Simulation summary

Formula, System, Theory, Remark, Result
sapphire (Al₂O₃), "Mg_{Al}–Y_{Al} center, most favourable atomic arrangement for each defect charge", DD-r2SCAN, the supercell may bias an open shell's anisotropy; not checked against measurements, "algebraically smallest eigenvalue of P_ij, the elastic dipole tensor, in the 0 charge state (positive if the crystal expands) 22.0 eV; second-largest principal component of the elastic dipole tensor for charge state 0 (positive if the defect expands the lattice) 30.7 eV; maximum eigenvalue of the elastic dipole tensor P_ij for q = 0 (positive = expansive) 36.3 eV"
"amorphous mixed oxide of indium, gallium and zinc in the atomic proportions 1:2:1", "O atom (bonded to 3 In; 3.22 Å from the defect) at an O vacancy holding one H (charge -1; as H on metal; the missing O was bonded to 2 In, 1 Ga and 1 Zn; nearest metals Zn at 1.9 Å, In at 2.3 Å, In at 2.3 Å, Ga at 2.5 Å and In at 3.4 Å)", LAK on r2SCAN geometries, "such values missed their lab check; a learned potential made the glass; it may ionize in a larger cell; metals trap two of the electrons, and in HSE06 such forms are almost never as stable as charge +1", ¹⁷O NMR quadrupolar coupling parameter C_Q 4.01 MHz
InGaZnO₄, "O PKA, layered, Ga/Zn-ordered structure, axes b < a < c, bonded to 3 In and 1 Zn, 182-atom cell at 0 K, kicked along [-0.12 -1 0.98], 48° from pointing at a bonded neighbour, on a line that passes 0.6 Å from the Ga atom 4.5 Å ahead, one trajectory after a recoil of 15.7 eV", r2SCAN molecular dynamics, "may be off, as a trajectory didn't conserve energy well", primary knock-on atom (PKA) kinetic energy E_k at a simulation time of 2.45 fs 14.92 eV; primary knock-on atom (PKA) kinetic energy E_k at a simulation time of 4.09 fs 13.63 eV; primary knock-on atom (PKA) kinetic energy E_k at a simulation time of 5.76 fs 11.88 eV; primary knock-on atom (PKA) kinetic energy E_k at a simulation time of 8.39 fs 9.08 eV; primary knock-on atom (PKA) kinetic energy E_k at a simulation time of 12.41 fs 6.76 eV; primary knock-on atom (PKA) kinetic energy E_k at a simulation time of 18.44 fs 5.49 eV
"amorphous mixed oxide of indium, gallium and zinc in the atomic proportions 2:3:1", "In atom (neighbours O at 2.03, 2.11, 2.11 and 2.12 Å; nearest metal Zn at 2.85 Å; 2.0 Å from the defect) at an O vacancy (charge +2; the missing O was bonded to 2 In, 1 Ga and 1 Zn; nearest metals In at 2.0 Å, Zn at 2.0 Å, In at 2.4 Å, Ga at 2.6 Å and Ga at 3.6 Å)", r2SCAN meta-GGA, "such values missed their lab check, which had only other elements; a learned potential made the glass", ¹¹⁵In NQCC (C_Q) -295 MHz; electric-field-gradient (EFG) asymmetry η 0.61
amorphous ZnSnO3, "reaction Sn-O + H2O → Sn-OH + H-O of one molecule with one Sn-O bond, at one 2.02 Å bond picked for a low transition state, with the attacked Sn bonded to 5 O, and the leaving O to 1 Zn and 2 Sn at angles of 117° and 141° to the bond", r2SCAN+rVV10, a learned potential made the glass; other bonds change too; the energy may include a settling of the glass, change in zero-point energy on forming the prereaction complex from the gas-phase molecule and the empty glass 0.11 eV; reaction-energy zero-point correction ΔZPE (free gas and pristine glass as reference) 0.12 eV
amorphous In-Ga-O with In:Ga = 1:1, "O atom (bonded to 2 In and 1 Ga; 3.73 Å from the defect) at an O vacancy holding two H (charge +2; as one H on metal and a hydroxyl; the missing O was bonded to 2 In and 1 Ga; nearest metals Ga at 1.8 Å, In at 2.3 Å, In at 2.9 Å, In at 3.7 Å and Ga at 3.7 Å)", LAK on r2SCAN geometries, such values missed their lab check; a learned potential made the glass, ¹⁷O NMR quadrupolar coupling parameter C_Q 4.49 MHz
Cl dopant at the O site of amorphous In-Ga-O with cation ratio In:Ga = 1:2, "at an O site originally bonded to Ga at 1.79 Å, Ga at 1.83 Å", r2SCAN meta-GGA, a learned potential made the glass; not checked against measurements; one site in one model, "Fermi level, counted upwards from the conduction band minimum, at which the ion takes two electrons and parts into a neutral O vacancy and a distant ion (charge +1) 0.00 eV"
hydroxylated hexagonal La₂O₃(0001) with a surface OH concentration of 10.0 × 10¹⁴ cm⁻², "O atom (in C2H3O2; bonded to C, and to La of the surface; accepting an H bond from O) of the adsorbed product of the step OH* + AcOH → OAc* + H2O, coverage 0.83 × 10¹⁴ cm⁻²", r2SCAN ΔSCF on r2SCAN+rVV10 geometries, "not checked against measurements; one of several forms of this termination; the surface is metastable, as it has a lower form; the product may have lower forms; a little less sure, as it converged slowly", O 1s core-electron binding energy shift (ΔCEBE) relative to O bound to C in an isolated AcOH molecule -2.48 eV; final-state contribution to the O 1s core-level shift relative to O bonded to C in gas-phase AcOH -1.79 eV